According to r2SCAN, PdNiGe (P4/nmm) (+0.5% uniaxial strain along [001]) has a density of states within about 0.2 eV of the Fermi level of 0.163 states/eV per atom, a Drude plasma energy (mean over directions) of 3.383 eV, a Drude plasma energy (in the basal plane) of 3.431 eV, a Drude plasma energy (along c) of 3.285 eV, a resistivity times mean free path, ρλ (mean over directions) of 27.66 10⁻¹⁶ Ω m² and a resistivity times mean free path, ρλ (in the basal plane) of 26.09 10⁻¹⁶ Ω m².
At the rVV10 level, WTiS$_{2}$Te$_{2}$ (P$\bar{6}$m2) shows an elastic constant C44 of 9.78 GPa, a largest spin moment on one atom of 0.177 μB and a Poisson's ratio (Hill average) of 0.285.